{"formula": "In at the Σ9 (221)[1-10] symmetric tilt grain boundary in fcc Cu", "case": "one solute atom per 0.77 nm²", "xc": "r²SCAN", "remark": "only its sign was checked against measurements", "Rice-Wang change in the work of separation per solute atom (negative if embrittling) (solute left where the cleavage finds it) [eV]": -0.85, "change in the work of separation per area (solute left where the cleavage finds it) [J/m²]": -0.18}
{"formula": "interstitial F at the coincidence interface of C54 TiSi2(001) with two sheets of graphene", "case": "one solute atom per 0.59 nm², matched at 1:4 surface cells, rotated by 0.1°, graphene strained by -2.8% and -3.4%, with a the shortest axis and c the longest", "xc": "RPBE+D4", "remark": "the same calculation in r2SCAN missed its lab check; an idealized interface, with no sites tried inside the graphene", "Rice-Wang change in the work of separation per solute atom (negative if embrittling) (solute on the graphene fracture surface) [eV]": 2.54}
{"formula": "interstitial N at the coincidence interface of Al3Sc(111) with N-terminated TiN(111)", "case": "one solute atom per 0.87 nm², with TiN strained -3.4% and -3.4% to fit a 1:4 surface-cell match at 0° rotation", "xc": "r²SCAN", "remark": "this method missed its lab check; an idealized interface, with no sites tried inside the TiN; the conductor would break within itself first", "Rice-Wang change in the work of separation per solute atom (negative if embrittling) (solute on the Al3Sc fracture surface) [eV]": -0.48, "change in the work of separation per area (solute on the Al3Sc fracture surface) [J/m²]": -0.09}
{"formula": "Al at the Σ3 (111)[1-10] symmetric tilt grain boundary in bcc Mo", "case": "one solute atom per 0.69 nm²", "xc": "PBEsol", "remark": "only its sign in r2SCAN was checked against measurements", "Rice-Wang change in the work of separation per solute atom (negative if embrittling) (solute left where the cleavage finds it) [eV]": -0.61}
{"formula": "Si on the Al site at the coincidence interface between NiAl(110) and Ta-terminated TaN(0001) in the WC structure", "case": "one solute atom per 1.51 nm², with TaN strained 1.5% and -0.6% to fit a 13:20 surface-cell match at 16.1° rotation", "xc": "RPBE", "remark": "the same calculation in r2SCAN missed its lab check; an idealized interface, with no sites tried inside the TaN; the conductor would break within itself first", "Rice-Wang change in the work of separation per solute atom (negative if embrittling) (solute on the TaN fracture surface) [eV]": 1.83}
{"formula": "P at the Σ3 (112)[1-10] symmetric tilt grain boundary in fcc Rh", "case": "one solute atom per 0.71 nm²", "xc": "RPBE", "remark": "only its sign in r2SCAN was checked against measurements", "Rice-Wang change in the work of separation per solute atom (negative if embrittling) (solute at its most stable site on either fracture surface) [eV]": -0.91}
{"formula": "O at the Mo/TaN coincidence phase boundary, (110) plane of Mo against the N-terminated (0001) plane of WC-type TaN", "case": "one solute atom per 1.05 nm², with TaN strained 1.4% and -0.7% to fit a 15:14 surface-cell match at 0.4° rotation", "xc": "RPBE", "remark": "the same calculation in r2SCAN missed its lab check; an idealized interface, with no sites tried inside the TaN; the fracture surfaces are metastable", "Rice-Wang change in the work of separation per solute atom (negative if embrittling) (solute on the Mo fracture surface) [eV]": -2.49}
{"formula": "C at the Σ13 (31-40) symmetric tilt grain boundary about [0001] in hcp Ru", "case": "0.83 nm² per solute atom", "xc": "PBEsol", "remark": "only its sign in r2SCAN was checked against measurements", "Rice-Wang change in the work of separation per solute atom (negative if embrittling) (solute at its most stable site on either fracture surface) [eV]": -0.31}
{"formula": "B segregated at the Σ7 (321)[-111] symmetric tilt grain boundary in fcc Ir", "case": "0.83 nm² per solute atom", "xc": "RPBE", "remark": "only its sign in r2SCAN was checked against measurements", "Rice-Wang change in the work of separation per solute atom (negative if embrittling) (solute at its most stable site on either fracture surface) [eV]": -0.11}
{"formula": "interstitial B at the Si-terminated CoSi2(111)–N-terminated WC-type TaN(0001) coincidence boundary", "case": "one solute atom per 0.86 nm², with TaN strained -2.2% and -2.2% to fit a 7:12 surface-cell match at 10.9° rotation", "xc": "RPBE", "remark": "the same calculation in r2SCAN missed its lab check; an idealized interface, with no sites tried inside the TaN; a lower structure may exist; the clean interface may be only metastable; the conductor would break within itself first; the fracture surfaces are metastable", "Rice-Wang change in the work of separation per solute atom (negative if embrittling) (solute on the CoSi2 fracture surface) [eV]": 1.31}
{"formula": "C substituting for Si at the (011) twin boundary in C54 TiSi2", "case": "one solute atom per 1.13 nm², with a the shortest axis and c the longest", "xc": "RPBE", "remark": "not checked against measurements; the fracture surfaces are metastable", "Rice-Wang change in the work of separation per solute atom (negative if embrittling) (solute at its most stable site on either fracture surface) [eV]": -1.92}
{"formula": "interstitial B at the Σ11 (113)[1-10] symmetric tilt grain boundary in L12 Al3Sc", "case": "1.11 nm² per solute atom", "xc": "RPBE", "remark": "not checked against measurements", "Rice-Wang change in the work of separation per solute atom (negative if embrittling) (solute left where the cleavage finds it) [eV]": 0.29}
{"formula": "Pd at the Cu(111)/3C-SiC(111) coincidence interface with Si-terminated SiC", "case": "one solute atom per 0.72 nm², with SiC strained -1.4% and -1.4% to fit a 13:9 surface-cell match at 13.9° rotation", "xc": "r²SCAN", "remark": "this method missed its lab check; an idealized interface, with no sites tried inside the SiC; the conductor would break within itself first; includes a transfer of charge that parted faces wouldn't have", "Rice-Wang change in the work of separation per solute atom (negative if embrittling) (solute on the SiC fracture surface) [eV]": -0.20, "change in the work of separation per area (solute on the SiC fracture surface) [J/m²]": -0.04}
{"formula": "Si segregant at the N-terminated Mo(110)/TiN(111) coincidence interface", "case": "one solute atom per 0.98 nm², with TiN strained 0.2% and -2.7% to fit a 14:13 surface-cell match at 0.8° rotation", "xc": "RPBE", "remark": "the same calculation in r2SCAN missed its lab check; an idealized interface, with no sites tried inside the TiN; the fracture surfaces are metastable", "Rice-Wang change in the work of separation per solute atom (negative if embrittling) (solute on the Mo fracture surface) [eV]": -1.22}
{"formula": "Si substituting for Ni at the Σ7 (321)[-111] symmetric tilt grain boundary in CsCl-type NiAl", "case": "0.92 nm² per solute atom", "xc": "RPBE", "remark": "not checked against measurements", "Rice-Wang change in the work of separation per solute atom (negative if embrittling) (solute left where the cleavage finds it) [eV]": -0.42}
{"formula": "interstitial N at the coincidence interface of Al3Sc(111) with Si-terminated 3C-SiC(111)", "case": "one solute atom per 1.16 nm², with SiC strained 4.1% and 4.1% to fit a 4:13 surface-cell match at 13.9° rotation", "xc": "RPBE", "remark": "the same calculation in r2SCAN missed its lab check; an idealized interface, with no sites tried inside the SiC; the conductor would break within itself first", "Rice-Wang change in the work of separation per solute atom (negative if embrittling) (solute on the Al3Sc fracture surface) [eV]": 0.94}
{"formula": "Co at the Ru(0001)/β-Si3N4(0001) coincidence interface", "case": "one solute atom per 1.58 nm², with Si3N4 strained 2.6% and 2.6% to fit a 25:3 surface-cell match at 30° rotation", "xc": "RPBE", "remark": "the same calculation in r2SCAN missed its lab check; an idealized interface, with no sites tried inside the Si3N4; includes a transfer of charge that parted faces wouldn't have", "Rice-Wang change in the work of separation per solute atom (negative if embrittling) (solute on the Si3N4 fracture surface) [eV]": 1.16}
{"formula": "substitutional Cl on the Al site at the Σ3 (112)[1-10] symmetric tilt grain boundary of CsCl-type RuAl", "case": "0.87 nm² per solute atom", "xc": "RPBE", "remark": "not checked against measurements", "Rice-Wang change in the work of separation per solute atom (negative if embrittling) (solute at its most stable site on either fracture surface) [eV]": -3.44}
{"formula": "P replacing Cu at the (101)[010] STGB in θ-CuAl2", "case": "0.92 nm² per solute atom", "xc": "PBEsol", "remark": "not checked against measurements; a lower structure of the clean boundary exists", "Rice-Wang change in the work of separation per solute atom (negative if embrittling) (solute at its most stable site on either fracture surface) [eV]": -1.02}
{"formula": "H at the coincidence interface of Mo(110) with Ru(0001)", "case": "one solute atom per 1.05 nm², matched at 15:16 surface cells, rotated by 24.7°, Ru strained by 3% and 0.9%", "xc": "PBEsol", "remark": "the same calculation in r2SCAN missed its lab check; an idealized interface, with no sites tried inside the Ru", "Rice-Wang change in the work of separation per solute atom (negative if embrittling) (solute on the Ru fracture surface) [eV]": -0.74}
{"formula": "Co-site Ta at the Σ11 symmetric tilt grain boundary with (113) boundary plane and [1-10] tilt axis in fluorite CoSi2", "case": "0.94 nm² per solute atom", "xc": "r²SCAN", "remark": "not checked against measurements; the host has moments that may be an artifact; the fracture surfaces are metastable", "Rice-Wang change in the work of separation per solute atom (negative if embrittling) (solute at its most stable site on either fracture surface) [eV]": -0.84, "change in the work of separation per area (solute at its most stable site on either fracture surface) [J/m²]": -0.14, "free-surface segregation energy from a substitutional site in bulk CoSi2 (negative if bound) (solute at its most stable site on either fracture surface) [eV]": -2.60}
{"formula": "H at the coincidence-site-lattice interface Ir(111)/bcc Ta(110)", "case": "1 solute per 0.77 nm², 6:5 surface unit cell match, twist angle 19.5°, Ta strain 0.8% and -1.3%", "xc": "r²SCAN", "remark": "this method missed its lab check; an idealized interface, with no sites tried inside the Ta; the conductor would break within itself first", "Rice-Wang change in the work of separation per solute atom (negative if embrittling) (solute on the Ir fracture surface) [eV]": -0.27, "change in the work of separation per area (solute on the Ir fracture surface) [J/m²]": -0.06}
{"formula": "interstitial F at the coincidence interface of Si-terminated CoSi2(111) with β-Si3N4(0001)", "case": "one solute atom per 0.49 nm², matched at 4:1 surface cells, rotated by 0°, Si3N4 strained by -1.2% and -1.2%", "xc": "PBEsol", "remark": "the same calculation in r2SCAN missed its lab check; an idealized interface, with no sites tried inside the Si3N4; the fracture surfaces are metastable; includes a transfer of charge that parted faces wouldn't have", "Rice-Wang change in the work of separation per solute atom (negative if embrittling) (solute on the Si3N4 fracture surface) [eV]": -1.97}
{"formula": "C at the Σ9 (114)[1-10] symmetric tilt grain boundary in bcc W", "case": "one solute atom per 0.85 nm²", "xc": "PBEsol", "remark": "only its sign in r2SCAN was checked against measurements", "Rice-Wang change in the work of separation per solute atom (negative if embrittling) (solute left where the cleavage finds it) [eV]": 0.41}